DFT results

Calculations on AcMg2TaN4 (Pmn21, orthorhombic) with DFT-r2SCAN yield an average electron effective mass of 0.48 m_e.
With r2SCAN+rVV10, we obtain for Na2OsBr6 (P21/c, monoclinic) an average electron effective mass of 23.00 m_e.